DFT results

Zr3Pt3Al2Ga (#38) by PBEsol → V/N 17 Å³ per atom
Ga4NP2Sb (#6) by r2SCAN → theoretical band gap 0.0 eV
InAl3As2Sb2 (#156) by r2SCAN → V/N 27 Å³ per atom
Mg4CdHgTe6 (P1) by GW (G₀W₀@r2SCAN) → theoretical Eg (direct) 2.698 eV
BaMgAg2Nb2O8 (#147) by MACE-MPA-0 (machine-learned potential) (remark: without LO-TO splitting) → highest Γ-point phonon frequency 781 cm-1
Pd7Al (Fm-3m) by PBEsol → lowest zone-center optical phonon frequency (negative if imaginary) 65.48 cm-1
Pt2Co3 (#164) by SevenNet-0 (machine-learned potential) → V/N 15 Å³ per atom
YIn5AlN7 (R3m), +2% biaxial strain in the (0001) plane by r2SCAN → V/N 13 Å³ per atom
B5AlN4P2 (#146), -0.5% biaxial strain in the (0001) plane by PBEsol → harmonic mean of the directional hole effective masses 0.747 m0, strain energy 0.888 meV per atom, half-trace of the in-plane stress tensor (compression negative) -3.245 GPa
Mo4HfSiN2 (#187) by PBEsol (remark: without LO-TO splitting) → highest Γ-point phonon frequency 484 cm-1
HfTiAg3 (#99) by PBEsol → heat of formation -0.1 eV atom⁻¹
Zr4GaSi (I422), at 6 GPa by r2SCAN+SOC → V/N 19 Å³ per atom